1. LiFeTi₂O₆ [R3]: Hartree-Fock (remark: not the ground state) elastic constant C44 83.17 GPa, largest on-site spin moment 4.599 μ_B, VRH Poisson's ratio 0.264, polycrystalline longitudinal sound velocity 8.822 km s⁻¹, transverse elastic wave velocity in the polycrystal 4.992 km s⁻¹, Debye temperature derived from elastic moduli 762.7 K
2. In₄AlAsSb₄ [R3m]: PET-OMat-S (machine-learned potential) elastic constant C44 16.62 GPa, VRH Poisson's ratio 0.292, Vickers hardness predicted by an empirical model 2.912 GPa, polycrystalline longitudinal sound velocity 3.571 km s⁻¹, transverse elastic wave velocity in the polycrystal 1.936 km s⁻¹, Debye temperature derived from elastic moduli 198.9 K
3. ZnIn₄As₄S [R3m]: DFT (PBEsol) elastic constant C44 23.00 GPa, VRH Poisson's ratio 0.303, polycrystalline longitudinal sound velocity 4.125 km s⁻¹, transverse elastic wave velocity in the polycrystal 2.193 km s⁻¹, Debye temperature derived from elastic moduli 244.5 K
4. GaAl4P2As3 [I-4m2]: GFN1-xTB (tight binding) elastic constant C44 42.07 GPa, VRH Poisson's ratio 0.298, Vickers hardness predicted by an empirical model 4.774 GPa, polycrystalline longitudinal sound velocity 5.567 km s⁻¹, transverse elastic wave velocity in the polycrystal 2.987 km s⁻¹, Debye temperature derived from elastic moduli 355.7 K
5. MgSbO₃ [R3̄]: SevenNet-0 (machine-learned potential) elastic constant C44 58.38 GPa, VRH Poisson's ratio 0.302, polycrystalline longitudinal sound velocity 6.527 km s⁻¹, transverse elastic wave velocity in the polycrystal 3.478 km s⁻¹, Debye temperature derived from elastic moduli 496.1 K
6. Ir₂RhZn [I4̄m2]: SevenNet-0 (machine-learned potential) elastic constant C44 86.88 GPa, VRH Poisson's ratio 0.413, polycrystalline longitudinal sound velocity 4.368 km s⁻¹, transverse elastic wave velocity in the polycrystal 1.684 km s⁻¹, Debye temperature derived from elastic moduli 234.5 K
7. CsLuSeTe [R3m]: PET-MAD-S 1.6 (machine-learned potential) elastic constant C44 19.61 GPa, VRH Poisson's ratio 0.252, polycrystalline longitudinal sound velocity 3.191 km s⁻¹, transverse elastic wave velocity in the polycrystal 1.837 km s⁻¹, Debye temperature derived from elastic moduli 186.5 K
8. B₅Al₂P₄As₃ [R3m]: PET-OMAD-S (machine-learned potential) elastic constant C44 62.15 GPa, VRH Poisson's ratio 0.244, Vickers hardness predicted by an empirical model 10.59 GPa, polycrystalline longitudinal sound velocity 7.487 km s⁻¹, transverse elastic wave velocity in the polycrystal 4.355 km s⁻¹, Debye temperature derived from elastic moduli 588.0 K
9. MgAl₂Se₄ [P4̄2m]: DFT (PBEsol) elastic constant C44 22.17 GPa, VRH Poisson's ratio 0.298
10. BaPbF₄ [P4/mmm]: SevenNet-l3i5 (machine-learned potential) elastic constant C44 20.74 GPa, VRH Poisson's ratio 0.329, polycrystalline longitudinal sound velocity 3.933 km s⁻¹, transverse elastic wave velocity in the polycrystal 1.985 km s⁻¹, Debye temperature derived from elastic moduli 247.2 K
11. BaNiPF [P4/nmm]: MACE-MPA-0 (machine-learned potential) (remark: doubtful: it relaxed to a cell whose proportions differ from the given one's by over 8%) elastic constant C44 72.52 GPa, VRH Poisson's ratio 0.240, polycrystalline longitudinal sound velocity 5.646 km s⁻¹, transverse elastic wave velocity in the polycrystal 3.301 km s⁻¹, Debye temperature derived from elastic moduli 405.6 K
12. YInV2O8 [I-4]: SevenNet-0 (machine-learned potential) elastic constant C44 29.29 GPa, VRH Poisson's ratio 0.377, polycrystalline longitudinal sound velocity 6.078 km s⁻¹, transverse elastic wave velocity in the polycrystal 2.703 km s⁻¹, Debye temperature derived from elastic moduli 397.9 K